Calculations on Li6CuB4O10 in P-1 (at 600 K) with r2SCAN meta-GGA yield a size of cubic forces relative to harmonic forces in per cent for classical thermal motion of 21, a percent of heat-carrying phonon scattering due to four-phonon processes of 35 and a percentage of κ_lat carried by phonon coherences of 40.

With r2SCAN meta-GGA, we obtain for monoclinic cesium oxide (CsO3) in P21/c a mean force-constant self-term for Cs of 32 N/m and a mean force-constant self-term for O of 254 N/m.

With r2SCAN+U, we obtain for ZnCoFe4O8 in F-43m an E_form of -1.65 eV atom⁻¹.

Calculations on monoclinic yttrium bismuth oxide (YBiO4) in C2/c with r2SCAN meta-GGA yield a highest polar longitudinal optical phonon frequency of 651 1/cm.

With r2SCAN+rVV10, we obtain for monoclinic calcium bismuth antimonide (Ca8Bi3Sb3) in C2 (absolute temperature 600 K) (remark: metallic, and in good metals electrons carry most of the heat; the lattice part leaves out scattering by electrons, so may be too high) an a-axis κph within one 100 nm crystallite of 0.52 W/(m K), an intragrain lattice thermal conductivity along b for a grain size of 100 nm of 0.51 W/(m K) and an intragranular κ_lat along the c axis (grain size 100 nm) of 0.51 W/(m K).

With r2SCAN+rVV10, we obtain for orthorhombic barium zinc sulfide (BaZnS2) in Pnma (absolute temperature 300 K) an a-axis κph within one 100 nm crystallite of 0.95 W/(m K), an intragrain lattice thermal conductivity along b for a grain size of 100 nm of 1.8 W/(m K) and an intragranular κ_lat along the c axis (grain size 100 nm) of 0.95 W/(m K).

With r2SCAN meta-GGA, we obtain for cubic nickel aluminum chromium sulfide (NiAlCr4S8) in F-43m (absolute temperature 600 K) a wavenumber below which modes carry 50% of the heat in a polycrystal with 100 nm grains of 78 1/cm and a wavenumber below which modes carry 90% of the heat in a polycrystal with 100 nm grains of 186 1/cm.

With r2SCAN+rVV10, we obtain for tetragonal AgPb4O4Cl in P4/n a maximum phonon wavenumber of 559 1/cm, an arithmetic mean of the phonon frequencies of 199 1/cm, a Debye temperature from the mean lattice vibrational frequency of 381 K, a widest phononic band gap of 50 1/cm, a ZPVE of 37.0 meV per atom and an isochoric specific heat capacity (298 K) of 0.216 J/(g K).